First-principles data

RuB (P-6m2) / PBEsol+DMFT / maximum dynamically screened moment of a d shell in the paramagnetic state 0.049 Bohr magnetons / largest instantaneous d-shell magnetic moment 1.508 Bohr magnetons / mass enhancement m*/m 1.127
PdAu2 (R-3m) / PBEsol+DMFT / maximum dynamically screened moment of a d shell in the paramagnetic state 0.025 Bohr magnetons / largest instantaneous d-shell magnetic moment 0.640 Bohr magnetons / mass enhancement m*/m 1.038
TiHf7C6N2 (Cm) / PBEsol+DMFT / maximum dynamically screened moment of a d shell in the paramagnetic state 0.045 Bohr magnetons / largest instantaneous d-shell magnetic moment 1.490 Bohr magnetons
Pt13Co3 (Amm2), neutral missing Pt atom (VPt) (site 2 of 7), 32-atom host supercell / PBEsol+DMFT / maximum dynamically screened moment of a d shell in the paramagnetic state 1.826 Bohr magnetons / largest instantaneous d-shell magnetic moment 2.008 Bohr magnetons